DFT results

formula & symmetry & system & method & result \\
\hline
delta′-strontium metasilicate & - & Co incorporated on the Si sublattice & the study of a defect (r2SCAN, against HSE06's band edges) & defect formation energy at mid-gap under the most favorable growth conditions 0.48 eV \\
BeZnSi2As4 & I-4 & Ge on As's site & the study of a defect (r2SCAN, against HSE06's band edges) & defect formation energy at mid-gap under the most favorable growth conditions 0.63 eV \\
In₄As₃P & Pmm2, #25 & H interstitial defect & the study of a defect (r2SCAN+rVV10, against HSE06's band edges) & defect formation energy at mid-gap under the most favorable growth conditions 1.38 eV \\
NbS₂Br₂ & C2/m, #12 & Zr incorporated on the Nb sublattice & the study of a defect (r2SCAN+rVV10, against HSE06's band edges) & defect formation energy at mid-gap under the most favorable growth conditions 0.28 eV \\
GaAl₂P₃ & Cc, #9 & Zn incorporated on the Al sublattice & the study of a defect (r2SCAN, against HSE06's band edges) & defect formation energy at mid-gap under the most favorable growth conditions 0.21 eV; defect formation energy E_f (most stable site, EF at mid-gap, growth conditions favoring the defect) 0.21 eV \\
Bi7Ta3O18 & P1 & interstitial Si & the study of a defect (r2SCAN, against HSE06's band edges, with one trapped carrier's self-interaction removed) & defect formation energy at mid-gap under the most favorable growth conditions 1.70 eV; midgap interstitial formation energy E_form relative to the elemental phase -3.56 eV \\
wurtzite-stannite Cu₂CdSiSe₄ & - & F interstitial defect & the study of a defect (r2SCAN, against HSE06's band edges) & defect formation energy at mid-gap under the most favorable growth conditions 1.40 eV; midgap interstitial formation energy E_form relative to the elemental phase -2.71 eV \\
Ag3SbS4 & Pmn21 & W on Sb's site & the study of a defect (r2SCAN, against HSE06's band edges) & defect formation energy at mid-gap under the most favorable growth conditions 0.57 eV \\
GeAs4Se7 & P-3m1 & Ir on Ge's site & the study of a defect (r2SCAN+rVV10, against HSE06's band edges) & defect formation energy at mid-gap under the most favorable growth conditions 1.56 eV \\
keatite silica & - & N incorporated on the O sublattice & the study of a defect (r2SCAN, against HSE06's band edges) & defect formation energy at mid-gap under the most favorable growth conditions 2.45 eV \\
MgCdSi₂P₄ & I4̄, #82 & Ag incorporated on the Cd sublattice & the study of a defect (r2SCAN, against HSE06's band edges) & defect formation energy at mid-gap under the most favorable growth conditions 0.41 eV; defect formation energy E_f (most stable site, EF at mid-gap, growth conditions favoring the defect) 0.41 eV \\
SnS2 & Fd-3m & Sc on Sn's site & the study of a defect (r2SCAN, against HSE06's band edges, with one trapped carrier's self-interaction removed) & defect formation energy at mid-gap under the most favorable growth conditions 1.03 eV \\
InAl₃P₄ & P4̄3m, #215 & Ag incorporated on the Al sublattice & the study of a defect (r2SCAN, against HSE06's band edges, with one trapped carrier's self-interaction removed) & defect formation energy at mid-gap under the most favorable growth conditions 1.72 eV \\
6H-silicon carbide & P6₃mc, #186 & Ni incorporated on the Si sublattice & the study of a defect (r2SCAN, against HSE06's band edges) & defect formation energy at mid-gap under the most favorable growth conditions 4.16 eV \\
Cu₂Al₂Se₃S & C2, #5 & F interstitial defect & the study of a defect (r2SCAN, against HSE06's band edges) & defect formation energy at mid-gap under the most favorable growth conditions 0.92 eV; midgap interstitial formation energy E_form relative to the elemental phase -3.38 eV \\
wolframite indium tantalate & - & Li interstitial defect & the study of a defect (r2SCAN, against HSE06's band edges, with one trapped carrier's self-interaction removed) & defect formation energy at mid-gap under the most favorable growth conditions -0.24 eV; midgap interstitial formation energy E_form relative to the elemental phase -2.27 eV \\
ZnH₂C₄O₄ & C2/c, #15 & Au incorporated on the Zn sublattice & the study of a defect (r2SCAN, against HSE06's band edges) & defect formation energy at mid-gap under the most favorable growth conditions 3.24 eV \\
Ti₂ON₂ & P1, #1 & Al incorporated on the Ti sublattice & the study of a defect (r2SCAN, against HSE06's band edges) & defect formation energy at mid-gap under the most favorable growth conditions 1.63 eV \\
Zn₃TeSe₂ & Cc, #9 & C interstitial defect & the study of a defect (r2SCAN+rVV10, against HSE06's band edges) & defect formation energy at mid-gap under the most favorable growth conditions 5.17 eV; midgap interstitial formation energy E_form relative to the elemental phase 5.17 eV \\
Cu₁₀Hg₃Zn₂Sn₅S₂₀ & C2, #5 & Ag incorporated on the Cu sublattice & the study of a defect (r2SCAN, against HSE06's band edges) & defect formation energy at mid-gap under the most favorable growth conditions 0.09 eV \\
monoclinic Y₂MoO₆ & - & P interstitial defect & the study of a defect (r2SCAN, against HSE06's band edges, with one trapped carrier's self-interaction removed) & defect formation energy at mid-gap under the most favorable growth conditions 0.96 eV; midgap interstitial formation energy E_form relative to the elemental phase -2.19 eV \\
YAl7N8 & Cm & Cr on Al's site & the study of a defect (r2SCAN, against HSE06's band edges) & defect formation energy at mid-gap under the most favorable growth conditions 1.22 eV \\
SnTaO₃ & C2, #5 & Cl interstitial defect & the study of a defect (r2SCAN, against HSE06's band edges) & defect formation energy at mid-gap under the most favorable growth conditions -0.49 eV; midgap interstitial formation energy E_form relative to the elemental phase -2.20 eV \\
Li3PaS4 & P2/c & N on S's site & the study of a defect (r2SCAN, against HSE06's band edges, with one trapped carrier's self-interaction removed) & defect formation energy at mid-gap under the most favorable growth conditions 2.38 eV \\
Ag₂GeS₃ & Cmc2₁, #36 & vanadium incorporated on the Ge sublattice & the study of a defect (r2SCAN, against HSE06's band edges) & defect formation energy at mid-gap under the most favorable growth conditions 0.31 eV; defect formation energy E_f (most stable site, EF at mid-gap, growth conditions favoring the defect) 0.31 eV \\
CuInSnSe₄ & I4̄, #82 & Zn interstitial defect & the study of a defect (r2SCAN, against HSE06's band edges) & defect formation energy at mid-gap under the most favorable growth conditions 0.71 eV; midgap interstitial formation energy E_form relative to the elemental phase -0.62 eV \\
anti-K2NiF4-type Ca₄Bi₂O & - & Mg interstitial defect & the study of a defect (r2SCAN+rVV10, against HSE06's band edges) & defect formation energy at mid-gap under the most favorable growth conditions 1.33 eV; midgap interstitial formation energy E_form relative to the elemental phase 1.33 eV \\
La₃SnO₆ & R3̄, #148 & Li interstitial defect & the study of a defect (r2SCAN, against HSE06's band edges) & defect formation energy at mid-gap under the most favorable growth conditions 0.50 eV; midgap interstitial formation energy E_form relative to the elemental phase -0.98 eV \\
Ca₃Ta₂O₈ & I4₁/a, #88 & Ag interstitial defect & the study of a defect (r2SCAN, against HSE06's band edges) & defect formation energy at mid-gap under the most favorable growth conditions 3.46 eV; midgap interstitial formation energy E_form relative to the elemental phase 3.46 eV \\
Y₂Ti₃O₉ & Pnma, #62 & In incorporated on the Ti sublattice & the study of a defect (r2SCAN, against HSE06's band edges) & defect formation energy at mid-gap under the most favorable growth conditions 1.35 eV \\
Mg₂GeSiN₄ & Pmn2₁, #31 & Cu incorporated on the Si sublattice & the study of a defect (r2SCAN, against HSE06's band edges) & defect formation energy at mid-gap under the most favorable growth conditions 4.62 eV \\
Ba2ZnO3 & C2/c & interstitial H & the study of a defect (r2SCAN, against HSE06's band edges) & defect formation energy at mid-gap under the most favorable growth conditions 0.84 eV \\